Computed values

When Cr substituting for W (Cr_W) in MnWN2 in P63/mmc (1/8 substitution) is calculated with optPBE-vdW, the density of states within about 0.4 eV of the Fermi level is 0.463 states/eV per atom, the spin polarisation near the Fermi level is -4.94 % and the largest spin moment on one atom is 2.250 μB.